We ran r²SCAN on an O atom (bonded to 2 In and 1 Ga; 3.07 Å from the defect) at an O vacancy (charge +2; the missing O was bonded to 1 In, 2 Ga and 1 Zn; nearest metals Ga at 2.2 Å, Ga at 2.2 Å, In at 2.3 Å, Zn at 2.7 Å and In at 3.3 Å) in non-crystalline InGaZnO4 (remark: not checked against measurements; a learned potential made the glass; without the cell's charged background, about 0.2 eV higher per unit of positive charge; with the core hole its sign may differ) and found that its O 1s XPS binding energy shift (initial-state approximation) referenced to the mean of all O sites in the defect-free film is -0.25 eV and its initial-state ΔBE(O 1s) vs. the same atom without the defect is 0.40 eV.